YZrZn₂ in P4/mmm, tetragonal was studied in PBEsol, where its frequency of the lowest Γ-point optical mode (negative values denote imaginary frequencies) equals 117.8 cm^-1, its basal-plane resistivity due to electron-phonon scattering at room temperature equals 53.84 μΩ-cm, its e-ph resistivity at room temperature (I ∥ c) equals 82.39 μΩ-cm, its electron-phonon coupling constant λ equals 0.444 and its electron MFP at room temperature equals 3.012 nm.